At the HISS level, the vacancy–Ca complex (VN–CaGa) in wurtzite gallium(III) nitride [P6<sub>3</sub>mc] (net spin 1 μB at charge +1 and 0 μB at charge 0) (remark: such values missed their lab check) shows a vertical luminescence energy for conduction-band electron capture, initial defect charge +1 of 1.64 eV, an E<sub>abs</sub> for electron photoemission to the conduction band from q = 0 (vertical) of 3.67 eV, a vertical PL energy, valence band hole captured by the defect at q = 0 of 0.39 eV and a vertical photoionisation energy for hole release from charge state +1 of 2.42 eV.
According to r2SCAN+rVV10//rev-vdW-DF2, O<sub>2</sub> on Al/Sc-terminated Al<sub>3</sub>Sc(111) (remark: the same calculation in rev-vdW-DF2 missed its lab check on binding energies; some starts fell apart, so it may be short-lived) has a harmonic Gibbs free energy of adsorption at 10 Pa and 200 °C of -2.44 eV, a harmonic Gibbs free energy of adsorption at 10 Pa and 300 °C of -2.20 eV and a harmonic Gibbs free energy of adsorption at 10 Pa and 400 °C of -1.96 eV.
At the DD-PBE0 on HSE06 geometries level, a B-on-Hf substitution (BHf) in m-hafnium dioxide (charge 0, spin 1/2, about C1 symmetry, nucleus: Hf with 7 O at 2.02 to 2.35 Å, 2.11 Å from the atom with the most spin) shows a local spin population from Voronoi analysis of -0.014 electrons.
At the optB88-vdW//r2SCAN+rVV10 level, the reaction MoOCl4 → MoOCl3* + Cl* at a full inhibitor layer of butanal (bound by butanal → C4H7O* + ½ H2; 4.0 per nm²), less one molecule per cell, on bare W(110) slab (1.48 nm² cell) (remark: not checked against measurements; the inhibitors move aside, over an unknown barrier) shows a ΔE, separated reactants → adsorbed products of -3.55 eV.
According to rev-vdW-DF2, the reaction C2H2* + O* → CHC* + OH* on Ru(10-11) has a d<sub>TS</sub>(C-H), breaking bond of 1.34 Å, a hydrogen-oxygen distance in the activated complex (bond being formed) of 1.31 Å, a magnitude of the TS imaginary frequency with the slab atoms held fixed of 1514 cm^-1, a total net Bader charge of the adsorbed species in the TS geometry of -1.30 e and a zero-point energy contribution to the forward activation barrier of -0.13 eV.
According to r2SCAN with HSE06 band edges, interstitial Pd in zinc-blende GaAs [F-43m] (remark: a lower state may be missing; a further charge may be stable) has an only stable charge state q of 0.00 e.
According to r2SCAN+rVV10, an unsupported 6-cation-layer Hf<sub>0.5</sub>Zr<sub>0.5</sub>O<sub>2</sub> (001) slab cleaved from the monoclinic P21/c phase (Hf and Zr in alternate planes, 2×1 cell, bare) (remark: not checked against measurements) has a mean bond length in cation plane 1 from the higher-E<sub>vac</sub> surface of 2.046 Å, a mean bond length in cation plane 2 from the higher-E<sub>vac</sub> surface of 2.131 Å, a mean bond length in cation plane 3 from the higher-E<sub>vac</sub> surface of 2.135 Å, a mean bond length in cation plane 4 from the higher-E<sub>vac</sub> surface of 2.130 Å, a mean bond length in cation plane 5 from the higher-E<sub>vac</sub> surface of 2.123 Å and a mean bond length in cation plane 6 from the higher-E<sub>vac</sub> surface of 2.060 Å.
At the LC-ωPBE-D3(BJ)/SMD//B3LYP-D4 with no outer waters level, the displacement of 2 H<sub>2</sub>O from [Zn(H<sub>2</sub>O)<sub>6</sub>]²⁺(aq) by C<sub>6</sub>H<sub>4</sub>O<sub>2</sub>²⁻(aq) to form [Zn(C<sub>6</sub>H<sub>4</sub>O<sub>2</sub>)(H<sub>2</sub>O)<sub>4</sub>](aq) (ligand, in any protonation state: catecholate) (remark: the same calculation in ωB97M-V/SMD missed its lab check; the method's mean absolute error on like measurements is 8.8 log units) shows a log stability constant (log₁₀ K) at 25 °C of 24.8.
At the RPBE//r2SCAN+rVV10 level, the reaction 1/2 F2(g) → F(surface) on initially clean Ir(111) after adsorption of 1.3 F atoms per nm² (0.76 nm² cell) (remark: r2SCAN+rVV10 missed its lab check) shows a coverage-averaged reaction energy, 0 → this coverage of -2.19 eV.
At the r2SCAN-D4//ωB97X-D3(BJ) level, gas-phase negative ion formation via e⁻ + ZrF<sub>3</sub>(OH) → ZrF<sub>2</sub>(OH) + F⁻ (remark: not checked against measurements) shows a reaction threshold energy from thermochemistry at 0 K of 3.41 eV.
According to r2SCAN on HSE06 geometries, Cu on Ga's site in beta-Ga2O3 [C2/m] (charge +1, spin 3/2, on the Ga site with 6 O at a mean 2.00 Å, about Cs symmetry, nucleus: Ga with 4 O at 1.81 to 1.93 Å, 3.48 Å from the atom with the most spin, mean of 2 alike) (remark: the isotropic part lacks core polarization; in a test radical the isotropic part was over 25% off the all-electron value) has a ⁶⁹Ga isotropic hyperfine coupling of -20.0 MHz and a dipolar hyperfine coupling T(⁶⁹Ga) (A∥ = A<sub>iso</sub> + 2T) of 0.32 MHz.
At the optB88-vdW//rev-vdW-DF2 level, RuH(PF<sub>3</sub>)<sub>3</sub>_ads → Ru(PF<sub>3</sub>)<sub>3</sub>_ads + H_ads on aluminum-terminated RuAl(100) (remark: this method puts whole depositions too far uphill) shows an energy change of the surface reaction, each species adsorbed on its own of -0.57 eV.
According to LC-ωPBE-D3(BJ)/SMD//B3LYP-D4 with no outer waters, the aqueous conversion of [Cu(C5H7O2)(H2O)4]⁺ (octahedral, doublet, ligand bound by 2 carbonyl O) to [Cu(C5H7O2)(H2O)3]⁺ (square pyramidal, doublet, ligand bound by 2 carbonyl O) (balanced by liquid water; ligand, in any protonation state: acetylacetonate) (remark: not checked against measurements) has a standard Gibbs free energy change at 25 °C of -8.0 kJ/mol.
At the transition-state theory on r2SCAN+rVV10 level, the reaction MoCl5 → MoCl4* + Cl* at a full inhibitor layer of butylamine (bound by BuNH2 → C4H10N* + ½ H2; 5.6 per nm²) on clean TiN (100) facet (1.78 nm² cell, gas at 10 Pa) (remark: not checked against measurements; a product has no bond to the surface, and might desorb; from a constrained structure, not a true saddle; the adsorbed precursor is ionized, so this holds only at about one per cell; the product can fall back, so it assumes a further step that takes 1 s; with estimated vibrations) shows a log10 of the site-normalised net rate (s⁻¹) at 250 °C, parallel reactions not considered of 1.6, a log10 of the site-normalised net rate (s⁻¹) at 400 °C, parallel reactions not considered of -1.0 and a log10 of the site-normalised net rate (s⁻¹) at 550 °C, parallel reactions not considered of -3.5.
According to RPBE//r2SCAN+rVV10, the reaction PH3(g) + H* → PH2* + H2(g) (exchange with a surface group; the two bonds swap partners) at a surface Ge atom on H/Ge(111) (1.25 nm² cell) (remark: not checked against measurements) has an energy of adsorption before reaction, with negative values for bound states of 0.13 eV, a ΔE<sub>rxn</sub> from the separated reactants to the separated products of -0.11 eV, an energy of the adsorbed products relative to the separated reactants, before desorption of -0.09 eV and a desorption energy E<sub>des</sub> (gaseous product) of -0.02 eV.
According to HSE06-D3(BJ)//r2SCAN+rVV10, the etch reaction InF3(s) + 2 PMe3(g) → InF3(PMe3)2(g) of bulk solid phase of InF<sub>3</sub> [R-3c] (remark: only r2SCAN+rVV10 has a lab check's verdict) has an energy of the overall reaction per atom removed of 0.56 eV.